According to rev-vdW-DF2, the reaction CH2NH* → CH2N* + H* on Si-terminated ZrSi2(021) (axes c < a < b) (remark: this method missed its lab check) has an activation barrier from the adsorbed reactant of 1.10 eV and an energy of the transition state relative to the gas-phase reactant of -0.85 eV. According to PBEsol on r2SCAN geometries, interstitial In in amorphous Si3N4 (εF = Eg/2, referenced to the VBM) (remark: not checked against measurements; a learned potential made the glass; the guest binds to a flaw of the glass in some cells) has a most stable charge state of 1 e. According to PBEsol ΔSCF on r2SCAN geometries, substitutional Zn adjacent to a Na interstitial defect in silicon (charge -1, atom: Na with 1 Zn at 2.46 Å and 9 Si at 2.54 to 2.81 Å, part of the defect) (remark: such values missed their lab check, which had only other elements; one k-point can split like atoms by about 0.3 eV) has a core-level Na 1s binding-energy shift (relative to interstitial Na at charge +1) of -1.02 eV. According to rev-vdW-DF2, BN adsorbed on Al-terminated γ-TiAl(110) (remark: this method missed its lab check) has a formation energy (against BH3(g), NH3(g) and H2(g)) of -1.50 eV. According to CCSD(T)//ωB97X-D3(BJ), the loss of SH from Ge(SH)4 to give Ge(SH)3 in the gas phase (remark: not checked against measurements) has a bond dissociation energy at 0 K of 3.11 eV. According to HSE06 on r2SCAN+rVV10 geometries, monoclinic P21/c ZrO2 doped with 6.25% Ti on the cation sites (Zr30Ti2O64 SQS supercell, one configuration, matched to the polar phase's (111) plane at +3% biaxial strain, own lowest-energy orientation) (remark: not checked against measurements; the polar phase is strongly distorted) has an energy relative to the polar Pca21 film of -33.3 meV per formula unit. At the HSE06//r2SCAN+rVV10 level, the removal of one surface atom as SiH4(g) on 4H-SiC(0001), with one H on each top Si atom, after adsorbing 4.1 H per nm² (0.98 nm² surface cell) (remark: not checked against measurements; a rebuilt layer, which a real surface needn't reach; an upper bound; on the hexagonally stacked one of this polytype's two terraces) shows a removal energy (at the easiest site found, with any ligands taken from the surface) of 1.38 eV. At the DD-PBE0 level, oxygen vacancy in amorphous InGaZnO4 (structure 4, 168 atoms per cell) (remark: a learned potential made the glass; not checked against measurements) shows a transition level below conduction band (+2/0, between each charge's most stable site) of 0.15 eV.